HgCd3S3Se [P3m1, #156] / PET-OMAD-S+D3(BJ) (machine-learned potential) / ΔHf: -0.51 eV per atom
Al6FeMn3 [Amm2, #38] / AM05 / electronic density of states near the Fermi level (within about 0.4 eV): 0.787 states/eV per atom / spin polarization around the Fermi energy: -58.83 % / largest atomic spin magnetic moment: 1.586 μB
PdNb2Zr2 [I4/mmm, #139] / r2SCAN / phonon-limited in-plane resistivity ρab at room temperature: 25.57 uOhm cm / phonon-limited electrical resistivity ρc at room temperature: 40.70 uOhm cm / dimensionless electron–phonon coupling λel-ph: 0.601 / electron mean free path λ (300 K): 3.900 nm
Pb5SnPt6 [R32, #155], ε_biax = -2.25% in the (0001) plane / r²SCAN+SOC / electronic density of states near the Fermi level (within about 0.4 eV): 0.435 states/eV per atom / energy relative to the unstrained structure: 14.67 meV per atom / avg. in-plane stress (+ = tension): -4.838 GPa
TiLa2SrO6 [R-3, #148] / r2SCAN (remark: without LO-TO splitting) / highest optical phonon frequency at Γ: 667 cm⁻¹
TlLaO3 [P63/mmc, #194] / r²SCAN+D3(BJ) / theoretical band gap Eg: 1.59 eV
Al4Se3S3 [Cm] / PBEsol+D3 (remark: doubtful) / orientationally averaged effective hole mass (harmonic average): 0.647 mₑ
CdSn2O2Cl2 [C2/m, #12] / r²SCAN+rVV10 / mean Sn–neighbor distance (3 nearest neighbors): 2.207 angstrom
AlRh2Mg [Fm-3m, #225] / PBEsol / bulk elastic modulus: 173 GPa
InLaO3 [P63/mmc, #194], ε_biax = -1.2% in the (0001) plane / HSE06 / relative change in the (0001) interplanar spacing: 1.459 %
Cu2TeI6 [R-3, #148] / r²SCAN+D3(BJ) (remark: without LO-TO splitting) / highest optical phonon frequency at Γ: 184 cm⁻¹
Nb2TaB6 [R-3m, #166] / LDA / V/N: 8.9 Å³/atom